{"compound": "MgCu2B2", "space_group": "I4/mmm", "method": "MACE-MPA-0 (machine-learned potential)", "volume per atom [A^3/atom]": 10.6}
{"compound": "tetragonal iron disilicide", "space_group": "P4/mmm", "method": "LDA", "N(E) within ~0.2 eV of EF [states/eV per atom]": 0.394, "average vF [10⁵ m/s]": 2.323}
{"compound": "tetragonal Fe3CoPd2", "space_group": "P4/mmm", "method": "PBEsol", "lowest optical-branch frequency at the BZ center (negative for an imaginary mode) [cm⁻¹]": 88.10}
{"compound": "MoSi2-type Au2Al", "space_group": "I4/mmm", "system": "(001) in-plane biaxial strain of +1%, no out-of-plane cell relaxation", "method": "SOGGA", "N(E) within ~0.2 eV of EF [states/eV per atom]": 0.244, "average vF [10⁵ m/s]": 11.37, "elastic strain energy [meV atom⁻¹]": 3.210, "mean biaxial stress (tension positive) [GPa]": 3.128}
{"compound": "orthorhombic LuNbGe4", "space_group": "Amm2", "system": "same cell size and shape as LuHfGe4", "method": "HSE06", "calculated band-gap energy [eV]": 0.00}
{"compound": "rhombohedral ZnIn4N4S", "space_group": "R3m", "system": "(0001) in-plane biaxial strain of +1%", "method": "PET-OMAD-S (machine-learned potential)", "volume per atom [A^3/atom]": 16.4}
{"compound": "tetragonal aluminum orthoniobate", "space_group": "I-4m2", "system": "input structure in space group I-4m2", "measured": "AlNbO4 (C2/m): static permittivity 12 (ceramic, at microwave frequency)", "method": "r2SCAN+D3(BJ)", "low-frequency dielectric constant": 21.4}
{"compound": "trigonal ordered Mg0.5Cd0.5S", "space_group": "P3m1", "system": "under uniaxial strain of -1% in the [1-100] direction", "method": "PBEsol", "remark": "without LO-TO splitting", "highest-frequency Γ mode without LO–TO splitting [cm⁻¹]": 330}
{"compound": "Zr2Ta2Au", "space_group": "I4/mmm", "method": "PBEsol", "formation energy per atom [eV/atom]": -0.23}
{"compound": "orthorhombic ordered Hg0.75Zn0.25Te", "space_group": "Amm2", "system": "pressure: 2 GPa", "method": "vdW-DF3-opt2", "volume per atom [A^3/atom]": 32.5}
{"compound": "W2Se2STe", "space_group": "Cm", "method": "vdW-DF-C09", "effective mass of electrons [m0]": 0.43}
{"compound": "CaPd2As3P", "space_group": "Imm2", "method": "PET-MAD-S 1.6 (machine-learned potential)", "shear modulus (VRH average) [GPa]": 15.92, "VRH-averaged elastic modulus E [GPa]": 44.60, "ω_max(Γ) of the simulation cell [cm⁻¹]": 397.9, "polycrystalline Poisson's ratio ν (Hill average)": 0.401, "longitudinal sound velocity vl (polycrystalline) [km s⁻¹]": 4.163, "S-wave velocity of the polycrystalline material [km s⁻¹]": 1.694}
{"compound": "tetragonal ordered Mg0.5Zn0.5O", "space_group": "P-4m2", "method": "PET-MAD-S 1.6 (machine-learned potential)", "volume per atom [A^3/atom]": 11.8}
{"compound": "FeIn", "space_group": "P6/mmm", "method": "HSE06", "total magnetic moment per atom [μB/atom]": 1.31}
{"compound": "cubic Nb6InSn", "space_group": "Pm-3", "system": "under uniaxial strain of +1% in the [001] direction", "method": "r²SCAN", "volume per atom [A^3/atom]": 18.7}
{"compound": "tetragonal La2PtCuN", "space_group": "P4/mmm", "method": "HSE06", "volume per atom [A^3/atom]": 20.2}